DFT results

BaCaZn<sub>2</sub>Ge<sub>2</sub> (Imm2) was studied in optB88-vdW, where its density of states N(E) averaged over approximately E<sub>F</sub> ± 0.4 eV equals 0.289 states/eV per atom.
Within LDA (VWN), ZrIr<sub>2</sub>Co (C2/m) is found to have a density of states N(E) averaged over approximately E<sub>F</sub> ± 0.4 eV of 0.991 states/eV per atom.
CuInGa<sub>4</sub>O<sub>8</sub> (F-43m) was studied in r2SCAN, where its density of states N(E) averaged over approximately E<sub>F</sub> ± 0.4 eV equals 0.469 states/eV per atom, its max. Γ phonon freq. (computed cell) equals 722.9 cm-1 and its max. atomic spin moment m<sub>s</sub> equals 0.077 μ_B.
Within HSE06, Ba<sub>2</sub>SrCa<sub>3</sub>Mg<sub>6</sub> (C2/m) is found to have a density of states N(E) averaged over approximately E<sub>F</sub> ± 0.4 eV of 0.758 states/eV per atom, a max. Γ phonon freq. (computed cell) of 180.0 cm-1 and a ΔH<sub>mix</sub> relative to BaCaMg<sub>2</sub> (P4/mmm) and SrCaMg<sub>2</sub> (P4/mmm) of 0.582 meV per atom.
LaAgAu3 (Imm2) was studied in mBEEF, where its density of states N(E) averaged over approximately E<sub>F</sub> ± 0.4 eV equals 0.391 states/eV per atom.
Within LDA, Mg8Cu2AlZn (P422) (-1% uniaxial strain along [001]) is found to have a density of states N(E) averaged over approximately E<sub>F</sub> ± 0.4 eV of 0.368 states/eV per atom.
Within HSE12s, Ti<sub>4</sub>TaV<sub>3</sub>Mn<sub>2</sub> (Amm2) is found to have a density of states N(E) averaged over approximately E<sub>F</sub> ± 0.4 eV of 0.741 states/eV per atom.
Within LDA, Ta3NbTe8 (R-3m) is found to have a density of states N(E) averaged over approximately E<sub>F</sub> ± 0.4 eV of 0.616 states/eV per atom.
Within r2SCAN, Al3GaN2P2 (Cmm2) is found to have a density of states N(E) averaged over approximately E<sub>F</sub> ± 0.4 eV of 0.109 states/eV per atom and a max. Γ phonon freq. (computed cell) of 552.0 cm-1.
Within MS-B86bl, Pt<sub>3</sub>C (R-3c) is found to have a density of states N(E) averaged over approximately E<sub>F</sub> ± 0.4 eV of 0.471 states/eV per atom.
Within HSE06, PdPtNi<sub>2</sub>GeSi (P4mm) is found to have a density of states N(E) averaged over approximately E<sub>F</sub> ± 0.4 eV of 0.126 states/eV per atom, a max. Γ phonon freq. (computed cell) of 415.3 cm-1 and a ΔH<sub>mix</sub> relative to Pt<sub>2</sub>Ni<sub>2</sub>GeSi (P4mm) and Pd<sub>2</sub>Ni<sub>2</sub>GeSi (P4mm) of -11.96 meV per atom.
Within r2SCAN+rVV10, LuSc2Co3C6 (C2) is found to have a density of states N(E) averaged over approximately E<sub>F</sub> ± 0.4 eV of 0.398 states/eV per atom and a ΔH<sub>mix</sub> relative to ScCoC<sub>2</sub> (Amm2) and LuCoC<sub>2</sub> (Amm2) of 6.631 meV per atom.